At the r2SCAN+U level, Ca3EuV4O12 [Pm] shows a europium 5d occupation number per atom of 1.0, a centre of gravity of the occupied Eu 5d states with respect to the Fermi energy of -4.83 eV, a europium 4f occupation number per atom of 6.5, a centre of gravity of the occupied Eu 4f states with respect to the Fermi energy of -0.80 eV, a vanadium 3d occupation number per atom of 3.0 and a centre of gravity of the occupied V 3d states with respect to the Fermi energy of -4.12 eV.

At the r2SCAN level, Rh2PdIn3 [P-3m1] shows an indium 5p occupation number per atom of 2.0 and a centre of gravity of the occupied In 5p states with respect to the Fermi energy of -4.14 eV.

At the r2SCAN+rVV10 level, C6H12N2O2S [P-1] shows a carbon 2p occupation number per atom of 2.6, an occupied C 2p band center relative to the valence band maximum of -5.31 eV, a hydrogen 1s occupation number per atom of 0.6, an occupied H 1s band center relative to the valence band maximum of -5.71 eV, an oxygen 2p occupation number per atom of 4.7 and an occupied O 2p band center relative to the valence band maximum of -4.31 eV.

According to r2SCAN, TiRh2Pd [P4/mmm] has a titanium 3d occupation number per atom of 2.7, a centre of gravity of the occupied Ti 3d states with respect to the Fermi energy of -2.43 eV, a rhodium 4d occupation number per atom of 8.3, a centre of gravity of the occupied Rh 4d states with respect to the Fermi energy of -2.73 eV, a palladium 4d occupation number per atom of 9.1 and a centre of gravity of the occupied Pd 4d states with respect to the Fermi energy of -3.75 eV.

At the r2SCAN level, BaZnOSe [P3m1] shows a barium 5p occupation number per atom of 5.8, an occupied Ba 5p band center relative to the valence band maximum of -11.00 eV, a zinc 3d occupation number per atom of 10, an occupied Zn 3d band center relative to the valence band maximum of -5.68 eV, an oxygen 2p occupation number per atom of 5.4 and an occupied O 2p band center relative to the valence band maximum of -1.42 eV.

According to r2SCAN, V7As4 [C2/m] has a vanadium 3d occupation number per atom of 4.1, a centre of gravity of the occupied V 3d states with respect to the Fermi energy of -2.20 eV, an arsenic 4s occupation number per atom of 1.5, a centre of gravity of the occupied As 4s states with respect to the Fermi energy of -12.64 eV, an arsenic 4p occupation number per atom of 3.8 and a centre of gravity of the occupied As 4p states with respect to the Fermi energy of -4.88 eV.

According to r2SCAN, Hf2ZrPd9 [P4/mmm] has a hafnium 5d occupation number per atom of 2.7, a centre of gravity of the occupied Hf 5d states with respect to the Fermi energy of -4.36 eV, a zirconium 4d occupation number per atom of 2.8, a centre of gravity of the occupied Zr 4d states with respect to the Fermi energy of -4.24 eV, a palladium 4d occupation number per atom of 9.2 and a centre of gravity of the occupied Pd 4d states with respect to the Fermi energy of -4.36 eV.

At the r2SCAN level, K3PmSm2O6 [C2/m] shows a potassium 3p occupation number per atom of 6.0, an occupied K 3p band center relative to the valence band maximum of -12.18 eV, a promethium 5d occupation number per atom of 1.3, an occupied Pm 5d band center relative to the valence band maximum of -1.49 eV, a samarium 5d occupation number per atom of 1.3 and an occupied Sm 5d band center relative to the valence band maximum of -1.48 eV.

According to r2SCAN, SrHgAs2O7 [P-1] has an oxygen 2p occupation number per atom of 5.0 and an occupied O 2p band center relative to the valence band maximum of -2.62 eV.

According to r2SCAN, Ni6CuAl3 [P2_1/m] has a nickel 3d occupation number per atom of 8.9, a centre of gravity of the occupied Ni 3d states with respect to the Fermi energy of -1.97 eV, a copper 3d occupation number per atom of 9.7, a centre of gravity of the occupied Cu 3d states with respect to the Fermi energy of -3.09 eV, an aluminum 3p occupation number per atom of 2.5 and a centre of gravity of the occupied Al 3p states with respect to the Fermi energy of -4.34 eV.

At the r2SCAN level, TaW3 [Immm] shows a tantalum 5d occupation number per atom of 4.0, a centre of gravity of the occupied Ta 5d states with respect to the Fermi energy of -2.53 eV, a tungsten 5d occupation number per atom of 4.9 and a centre of gravity of the occupied W 5d states with respect to the Fermi energy of -2.65 eV.

According to r2SCAN, Pr2Ni2Sn [Immm] has a tin 5p occupation number per atom of 3.1 and a centre of gravity of the occupied Sn 5p states with respect to the Fermi energy of -2.54 eV.